First-principles data

| compound | symmetry | case | method | result |
|---|---|---|---|---|
| MgGa2SiN4 | Pmn21 | (010) surface | r2SCAN meta-GGA | surface formation energy 1.88 J m⁻² |
| Ge3Te5S | Cc | - | r2SCAN meta-GGA | magnetic moment 0.00 μB/atom |
| half-Heusler HfPdSn | F-43m | - | r2SCAN meta-GGA | ρ 10.60 g/cm3; ΔE vs. competing phases -172 meV per atom; energy of cohesion 5.35 eV/atom |
| Mg2ZnO3 | Immm | (103)-oriented surface | r2SCAN meta-GGA | surface formation energy 0.99 J m⁻² |